## acid hydrolysis of the Si–N bond in the silicon nitride cluster model Si(OH)3-NH2 by H3O⁺ in aqueous solution, 6 extra explicit H2O, [etchant] = 1 M, associative pathway
r2SCAN-D4/SMD//B3LYP-D4 results
remark: this method missed its lab check; the change with temperature is unreliable; ωB97M-V's Si-N barriers are far below those from measured etch rates
log10 k (Eyring, per bond, k in s⁻¹, 80 °C, 1 M etchant): 9.7
log10 k (Eyring, per bond, k in s⁻¹, 160 °C, 1 M etchant): 9.7

## aqueous-phase Si–Ge bond scission in the SiGe cluster model Si(GeH3)(OH)2-GeH3 by HF in the presence of HCl, microsolvated by 3 additional H2O, c(preassociated etchant) = 1 mol/L, associative path
ωB97M-V/C-PCM//B3LYP-D4 results
remark: this method missed its lab check; the change with temperature is unreliable; ωB97M-V's barriers for Ge and SiGe are far above those from measured etch rates
log10 of the Eyring rate constant per bond (s⁻¹) at 80 °C and 1 M preassociated etchant: -0.9

## Si-N bond-breaking reaction in wet etching of silicon nitride by aqueous HF plus H3O⁺ (cluster model Si(NHSiH3)2(NH2)-NHSiH3), microsolvated by 3 additional H2O, c(preassociated etchant) = 1 mol/L, associative path
ωB97M-V/C-PCM//B3LYP-D4 results
remark: this method missed its lab check; the change with temperature is unreliable; probably overstates the barrier, as another protonated group would leave first; ωB97M-V's Si-N barriers are far below those from measured etch rates
log10 of the Eyring rate constant per bond (s⁻¹) at 80 °C and 1 M preassociated etchant: 8.0

## the aqueous cleavage of the In-O bond of [In(OH)3-OSi(OH)3]⁻ (a cluster model of a silicate of In) by F⁻, 3 further explicit waters, etchant at 1 mol/L, a path on which the metal first binds the new group
ωB97M-V/C-PCM//B3LYP-D4 results
remark: this method missed its lab check; the change with temperature is unreliable; continuum solvation is poor at so high a charge; the metal has fewer neighbors than in many solids, so may react far more easily than its film; the metal may hold too few waters; ωB97M-V's barriers on metals are below measured ones; forms with a further bridge, which can be much lower, were left out
log10 k (Eyring, per bond, k in s⁻¹, 80 °C, 1 M etchant): 7.4

## aqueous cleavage of the Si-N bond of Si(OH)2-NH in the ring Si(OH)2NH(SiH2NH) (a cluster model of silicon nitride) by HF with H3O⁺, microsolvated by 3 additional H2O, c(preassociated etchant) = 1 mol/L, associative path
r2SCAN-D4/SMD//B3LYP-D4 results
remark: this method missed its lab check; the change with temperature is unreliable; ωB97M-V's Si-N barriers are far below those from measured etch rates
log10 of the Eyring rate constant per bond (s⁻¹) at 80 °C and 1 M preassociated etchant: 11.4

## the aqueous cleavage of the Si-O bond of Si(OSiH3)2F-OSiH3 (a cluster model of SiO2) by two HF, 3 further explicit waters, etchant at 1 mol/L, its parts already together, associative path
PBE0-D3(BJ)/SMD//B3LYP-D4 results
remark: this method missed its lab check; the change with temperature is unreliable
log10 of the Eyring rate constant per bond (s⁻¹) at 80 °C and 1 M preassociated etchant: 1.4

## aqueous oxidation of the Si-C bond of Si(OSiH3)3-CH3 (a cluster model of a low-k organosilicate) by H2O2 with F⁻, microsolvated by 3 additional waters, 1 M etchant with its components preassociated, oxidation via a stepwise route
ωB97M-V/C-PCM//B3LYP-D4 results
remark: this method missed its lab check; the change with temperature is unreliable
log10 of the Eyring rate constant per bond (s⁻¹) at 80 °C and 1 M preassociated etchant: -12.6

## breaking of the Si–O bond in the SiO2 model compound Si(OSiH3)F2-OSiH3 by the HO2⁻ ion (its O–O bond remaining unbroken) under aqueous conditions, 3 extra explicit H2O, [etchant] = 1 M, associative pathway
PBE0-D3(BJ)/SMD//B3LYP-D4 results
remark: this method missed its lab check; the change with temperature is unreliable
log10 k (Eyring, per bond, k in s⁻¹, 80 °C, 1 M etchant): 2.5

## aqueous oxidation of the Si-H bond of Si(SiH3)3-H (a cluster model of silicon) by H2O2 with HF, 3 more explicit waters, c(etchant) = 1 mol/L, etchant preassembled, oxidation in one step
r2SCAN-D4/SMD//B3LYP-D4 results
remark: this method missed its lab check; the change with temperature is unreliable; B3LYP-D4 and ωB97M-V disagree, so the saddle may be misplaced
log10 of the Eyring rate constant per bond (s⁻¹) at 80 °C and 1 M preassociated etchant: -2.1

## Sc-N bond breaking by H3PO4(aq) in ScN modeled as a Sc(OH)2(H2O)-NHSc(OH)2(H2O) cluster, with 3 extra explicit water molecules and 1 M etchant, route where the new group first attaches to the metal
r2SCAN-D4/SMD//B3LYP-D4 results
remark: this method missed its lab check; the change with temperature is unreliable; rough, as its top isn't a saddle; the metal has fewer neighbors than in many solids, so may react far more easily than its film; the metal may hold too few waters; ωB97M-V's barriers on metals are below measured ones; forms with a further bridge, which can be much lower, were left out
log10 k (Eyring, per bond, k in s⁻¹, 80 °C, 1 M etchant): 5.1
log10 k (Eyring, per bond, k in s⁻¹, 160 °C, 1 M etchant): 6.8

## breaking of the Si-N bond by F⁻(aq) in silicon nitride modeled as the cluster Si(OH)3-NHSi(OH)3, 3 extra explicit H2O, [etchant] = 1 M, associative pathway
r2SCAN-D4/SMD//B3LYP-D4 results
remark: this method missed its lab check; the change with temperature is unreliable; ωB97M-V's Si-N barriers are far below those from measured etch rates
log10 k (Eyring, per bond, k in s⁻¹, 80 °C, 1 M etchant): 6.0

## Si–O bond cleavage in SiF3-OSiH3 (a cluster model of SiO2) by H2PO4⁻ in aqueous solution, 3 extra explicit H2O, [etchant] = 1 M, associative pathway
PBE0-D3(BJ)/SMD//B3LYP-D4 results
remark: this method missed its lab check; the change with temperature is unreliable
log10 k (Eyring, per bond, k in s⁻¹, 80 °C, 1 M etchant): 7.6
log10 k (Eyring, per bond, k in s⁻¹, 160 °C, 1 M etchant): 7.0

## Si(SiH3)2(OH)-H + H2O2 reaction (aqueous Si-H oxidation, cluster model of Si), 3 additional explicit water molecules, 1 M etchant, stepwise oxidation
LC-ωPBE-D3(BJ)/SMD//B3LYP-D4 results
remark: this method missed its lab check; the change with temperature is unreliable
log10 k (Eyring, per bond, k in s⁻¹, 80 °C, 1 M etchant): -11.1

## the aqueous cleavage of the Si-O bond of Si(OH)3-OAs(OH)2 (a cluster model of arsenic-doped oxide) by acid hydrolysis with H3O⁺, 3 further explicit waters, etchant at 1 mol/L, associative path
r2SCAN-D4/SMD//B3LYP-D4 results
remark: this method missed its lab check; the change with temperature is unreliable; probably too high, as the hydronium must stay beside the bond
log10 k (Eyring, per bond, k in s⁻¹, 80 °C, 1 M etchant): 0.5
log10 k (Eyring, per bond, k in s⁻¹, 160 °C, 1 M etchant): 0.9

## Si–O bond cleavage in Si(OSiH3)2(OCH3)-OSiH3 (a cluster model of SiO2) by HF2⁻ in aqueous solution, 3 extra explicit H2O, [etchant] = 1 M, associative pathway
LC-ωPBE-D3(BJ)/SMD//B3LYP-D4 results
remark: this method missed its lab check; the change with temperature is unreliable
log10 k (Eyring, per bond, k in s⁻¹, 80 °C, 1 M etchant): 1.2

## aqueous cleavage of the Si-O bond of Si(CH2Cl)(OH)2-OSiH3 (a cluster model of a low-k film or a silane's monolayer) by water (helped by H3PO4), 3 extra explicit H2O, [etchant] = 1 M, associative pathway
PBE0-D3(BJ)/SMD//B3LYP-D4 results
remark: this method missed its lab check; the change with temperature is unreliable
log10 k (Eyring, per bond, k in s⁻¹, 80 °C, 1 M etchant): -1.6
log10 k (Eyring, per bond, k in s⁻¹, 160 °C, 1 M etchant): -1.1